DFT results

Calculations on Ti3SnO7 (P21/m) with DFT-HSE06 yield a calculated least direct gap of 2.70 eV, a calculated band gap with spin-orbit coupling of 2.53 eV and a calculated least direct gap with spin-orbit coupling of 2.70 eV.